compound  case  theory  remark  final-state energy relative to the isolated neutral site and gas-phase HF [eV]
normal Si-O bond near the interface of a-SiO2 on beta-Ga2O3(-201)  1.7 Å into the amorphous SiO2 from interface 1, total charge 0, reaction: Si-O + HF → Si-F + H-O  HSE06  one path at one site in one model; the bonds that change differ from those named; an end point may not be fully relaxed; not checked against measurements  -0.92